Crystal, Symmetry, Case, Method, Remark, "Vertical optical emission energy, conduction band to defect, charge +2 before capture [eV]", Vertical absorption energy for exciting an electron from the defect at charge +1 to the conduction band [eV], Vertical emission energy for radiative capture of a hole by the defect in charge state +1 [eV], Vertical optical transition energy for hole ionization at q = +2 [eV]
3C-SiC, F-43m, "O on C's site, net spin 0 μB at charge +2 and 1 μB at charge +1", DD-r2SCAN, such values missed their lab check, 0.35, 0.59, 2.01, 2.25